Formula	Symmetry	System	Functional	Remark	Result
N on Sb's site in free-standing monolayer antimonene (buckled honeycomb)	-	-	r2SCAN+rVV10	-	lowest-energy charge state for a mid-gap Fermi level 0.00 e
a Si dangling bond (backed by two Si and one O) near the interface of HfO2 on Si(001)	-	0.4 Å into the Si from interface 1, the upper (001) face of Si against HfO2, total charge 0, reaction: Si• + HF → Si-F + H	LC-ωPBE	one path at one site in one model; the released atom ends up bonded, not free; an end point may not be fully relaxed; not checked against measurements	relative energy of the final state (zero: separated neutral dangling bond and HF gas molecule) -0.88 eV; reaction energy from isolated reactants to isolated products -0.33 eV
O vacancy next to 2 substitutional N on 2 neighboring O sites, near the interface of amorphous SiO2 on amorphous InGaZnO4	-	d_int = 1.3 Å (in a-InGaZnO4, from interface #1)	HSE06 hybrid DFT	one site in one model; the defect moves or rebonds away from this site; includes a wider rearrangement of the stack; an unsure charge correction; this method missed its lab check	+3/+2 CTL referenced to the VBM of amorphous InGaZnO4 1.49 eV
amorphous oxide with a metal composition of In:Ga:Zn = 1:3:6	-	Zn atom (bonded to 4 O; 3.62 Å from the defect) at an O vacancy (charge 0; the missing O was bonded to 1 In and 2 Zn; nearest metals Zn at 1.6 Å, Zn at 1.7 Å, In at 1.9 Å, Zn at 3.0 Å and Zn at 3.0 Å)	r2SCAN meta-GGA	not checked against measurements; a learned potential made the glass; with the core hole its sign may differ	initial-state contribution to the Zn 1s binding energy shift from the average over Zn atoms in the defect-free film 0.01 eV; Zn 1s binding energy shift without final-state effects, relative to the same atom in the absence of the defect -0.12 eV
Si(CH2SiH3)2(OH)-CH2SiH3 in water	-	reactant state, dash marks the bond to be attacked	B3LYP-D4/C-PCM	-	interatomic distance r(Si-C) for the bond to the departing group 1.870 angstrom
Si dangling bond (backed by three O) with P in place of the Si near the interface of SiO2 on Si(110)	-	d_int = 4.3 Å (in a-SiO2, from interface #2)	HSE06 hybrid DFT	one site in one model; not checked against measurements	passivation reaction energy (negative if exothermic) exchanging atoms with black P and Si (Fermi level at mid-gap of Si) 0.84 eV
aqueous cleavage of the Si-N bond of Si(NHSiH3)3-NH2 (a cluster model of silicon nitride) by HO2⁻ (keeping its O-O bond)	-	microsolvated by 3 extra waters, 1 mol/L etchant, associative route	ωB97M-V/C-PCM//B3LYP-D4	this method missed its lab check	Gibbs free energy change for forming the third intermediate (adduct) from the isolated reactants at 25 °C 26.8 kJ/mol; free energy of the Si–N bond-breaking transition state TS4 relative to the isolated reactants at 25 °C 30.2 kJ/mol; relative free energy of the product complex (PC) at 25 °C, with the sum of the isolated reactants set to zero -22.1 kJ/mol
hydroxylated monoclinic ZrO2 (-111) surface with a bridging OH density of 4.5 nm⁻²	-	reaction O-H* + SiMe3(NMe2) → O-SiMe3* + HNMe2 (SiMe3(NMe2) = (dimethylamino)trimethylsilane), 10 Pa gas pressure, 1.33 nm² cell	transition-state theory on rev-vdW-DF2//r2SCAN+rVV10	this method missed its lab check on sticking probabilities; includes a rearrangement of the surface	Arrhenius activation energy of the surface reaction starting from the adsorbed state at 250 °C 0.80 eV; log10 of the first-order rate constant for reaction of the adsorbed species, in s⁻¹, at 250 °C 4.4
gas-phase electron-impact dissociative ionization TaO(NH2)2 + e⁻ → NH2⁺ + TaO(NH2) + 2e⁻	-	-	B2GP-PLYP-D3(BJ)//ωB97X-D3(BJ)	not checked against measurements	thermodynamic threshold energy at 0 K 15.76 eV
vapor-phase ligand metathesis of MoBr4 with SiH2Cl2 giving MoBr3Cl and SiH2BrCl	-	-	transition-state theory with Eckart tunneling on PBE0-D3(BJ)//ωB97X-D3(BJ)	not checked against measurements	decadic logarithm of the reaction rate constant in cm³ per molecule per second at 100 °C in the high-pressure limit -24.8; decadic logarithm of the reaction rate constant in cm³ per molecule per second at 200 °C in the high-pressure limit -22.6; decadic logarithm of the reaction rate constant in cm³ per molecule per second at 300 °C in the high-pressure limit -21.1; decadic logarithm of the reaction rate constant in cm³ per molecule per second at 400 °C in the high-pressure limit -20.1
a single Rh adatom on W(110)	-	-	r2SCAN+rVV10	-	d_min(adatom–W) at the lowest-energy adsorption site 2.45 angstrom; adatom height at the lowest-energy site, relative to the outermost atom of the clean surface 1.84 angstrom; Bader charge at the most stable site -0.67 e; adatom local spin magnetic moment, magnitude, by Hirshfeld analysis at the energetically most favourable site 0.00 μ_B
rutile-type TiO2–ZrO2 superlattice with (100) interfaces	-	2 and 2 cation planes in turn, stress-free, space group Pc, the ideal rutile cell's axes, single domain at 0 K and fixed strain	DFT (PBEsol)	the same calculation in r2SCAN+rVV10 missed its lab check; the cell is polar, so this may be a frozen ferroelectric's response; undoped rutile TiO2 comes out much too soft	orientationally averaged static dielectric constant 42.9; static dielectric constant perpendicular to the layers 45.1; static κ along the a axis 45.1; total (electronic + ionic) dielectric constant along b 48.9; static permittivity ε_c 34.8
amorphous In2O3	-	In atom (bonded to 7 O; to 6 O without the defect; 3.34 Å from the defect) at an O vacancy holding two H (charge 0; as two H on metals; the missing O was bonded to 4 In; nearest metals In at 2.1 Å, In at 2.4 Å, In at 2.7 Å, In at 2.8 Å and In at 3.5 Å)	LAK on r2SCAN geometries	such values missed their lab check, which had only other elements; a learned potential made the glass; includes a lasting rearrangement of the glass	QCC C_Q for In-115 -232 MHz
CaAl2	Fd-3m	-	RPBE	not checked against measurements	Schottky defect formation energy per formula unit, non-interacting defects 3.73 eV; antisite defect pair formation energy in the dilute limit, without binding energy 2.88 eV; Al Frenkel defect formation energy per pair, non-interacting limit 3.96 eV; Ca Frenkel defect formation energy per pair, non-interacting limit 6.22 eV
titanium disilicide	Cmcm	randomly placed Si atoms on Ti sites, c = 6.1/100 per lattice site, or 18% relative to Ti sites only	DFT (PBEsol)	many defects may have changed form on relaxing	calculated density 3.90 g/cm^3; relative volume difference from the pristine crystal with the same number of sites (uncertain by 0.5 percentage points or more) 2.3 %
(-111)-oriented β-ZrF4 surface	-	reaction Zr* + F* + SiCl4(g) → ZrCl* + SiFCl3(g) at a top Zr atom (originally bonded to 6 F), surface unit cell of 1.80 nm²	rev-vdW-DF2//r2SCAN+rVV10	not checked against measurements	energy of reaction for ligand uptake -0.19 eV
hafnon (hafnium(IV) silicate)	-	nitrogen-on-oxygen substitution, charge 0, spin 1/2, about Cs symmetry, nucleus: N with 1 Si at 1.71 Å and 2 Hf at 2.16 to 2.27 Å, part of the defect and with the most spin	HSE06 hybrid DFT	-	¹⁴N principal hyperfine coupling constant (smallest in magnitude) -16.4 MHz; intermediate-magnitude principal value of the ¹⁴N hyperfine tensor -17.7 MHz; ¹⁴N hyperfine A-tensor eigenvalue with the largest absolute value 98.6 MHz; core polarisation term of the ¹⁴N isotropic HFCC -38.2 MHz
low-density amorphous structure of InGaZnO4 at 4.75 grams per cubic centimetre	-	O atom (bonded to 2 In and 1 Ga; 2.75 Å from the defect) at interstitial H (charge -1; as H on metal; nearest metals Ga at 1.7 Å, Zn at 1.7 Å, Zn at 3.4 Å, In at 3.6 Å and Zn at 3.6 Å)	HSE06 on r2SCAN geometries	such values missed their lab check; a learned potential made the glass; usually not the lowest form at this charge	electric quadrupole coupling constant C_Q of the O-17 nucleus 4.13 MHz
decomposition of surface-bound CH2C(O)CHCHCHC to surface-bound CH2C(O)CCHCHC and hydrogen adatom on Rh(211)	-	-	rev-vdW-DF2	not checked against measurements	ΔE_r (each adsorbed species calculated separately) -0.22 eV
α-quartz silicon(IV) oxide	P3_221	boron-on-silicon substitution, total spin moment of 2 μB in the +1 charge state and 1 μB in the 0 charge state, with a metastable structure in the +1 charge state	HISS + one-dimensional multiphonon theory with HSE06 coupling	the same atoms are lower as another defect; the carrier changes its orbital on the way; a real capture probably passes through an excited state; from an extrapolated curve; near or past the s-wave limit, so it only shows fast capture; such values missed their lab check badly, and real capture can be far faster	direct multiphonon hole capture cross-section at room temperature, charge state 0 3.4e-18 cm²
the 180° domain wall on (31-40) in wurtzite CdS	-	an IDB* with a kink every 3½ cells, whose step moves those kinks, at -3% biaxial strain across the polar axis	r2SCAN meta-GGA	not checked against measurements	DW energy 144.5 mJ/m²; domain-wall motion barrier per unit wall area 61.7 mJ/m²; polarisation change across the domain wall 117.2 μC/cm2
the aqueous cleavage of the Si-O bond of Si(CH3)3-OSiH3 (a cluster model of a low-k organosilicate) by water	-	3 further explicit waters, in pure water, direct path with no adduct	ωB97M-V/C-PCM//B3LYP-D4	this method missed its lab check; the change with temperature is unreliable	log10 of the Eyring rate constant per bond (s⁻¹) in pure water at 80 °C -12.5; log10 of the Eyring rate constant per bond (s⁻¹) in pure water at 160 °C -9.3
fluorine-doped silicate glass (SiOF) with 7 at% F (Si36F8O68 supercell)	-	one Ar atom, bottleneck geometry for a single cell: centre to nearest atom of the empty glass 2.1 Å, ring composition 11 Si and 11 O, shortest guest–glass separation Ar···O 2.78 Å	transition-state theory on r2SCAN+rVV10	not checked against measurements; the glass is a bond-switching model; may hold only below about 10^5 Pa; uncertain by an order of magnitude or more; a real film may be far more permeable	log10 permeability coefficient (mol m⁻¹ s⁻¹ Pa⁻¹) for that cell at 25 °C, dilute gas -25.2
the gas-phase reaction MoI3 + SiH4 → MoHI2 + SiH3I	-	-	ωB97M(2)//PBE0-D3(BJ)	not checked against measurements; the saddle lies below the separated products; oxidative addition wasn't searched	ΔH‡ (298 K), one step, relative to separated reactants 46.9 kJ/mol